1. nickel adatom on iridium (100): r2SCAN+rVV10 (remark: functionals disagree on its spin) shortest interatomic distance to Ir at the equilibrium adsorption site (lowest in energy) 2.48 Å, had at the global-minimum site (zero at the clean surface's outermost atom) 1.59 Å, net atomic charge from Bader analysis at the most stable site 0.32 e, absolute Hirshfeld spin moment of the adatom at its most stable site 1.05 Bohr magnetons